Computed values

According to GGA-PBEsol, Ru7Zr4Si2Sb2 (Cmm2) has a density of 9.40 g/cm³, an energy above competing phases of 91 meV/atom and a states at Fermi level of 0.14 per eV per atom.
According to r²SCAN, Sr20TiO21 (P-3) has a density of 5.03 g/cm³, an energy above competing phases of 52 meV/atom and a cohesive energy of 5.31 eV/atom.